Calculated properties

Q: What does r²SCAN give for silicon monotelluride (space group P63mc) (remark: doubtful: it includes the strain energy of another functional's geometry)?
A: The ΔE relative to Cmc21 is 508.3 meV atom⁻¹.

Task: estimate the HSE result for molybdenum diphosphide (space group C2/m) (remark: doubtful: it includes the strain energy of another functional's geometry).
Answer: ΔE relative to Cmc21 41.20 meV atom⁻¹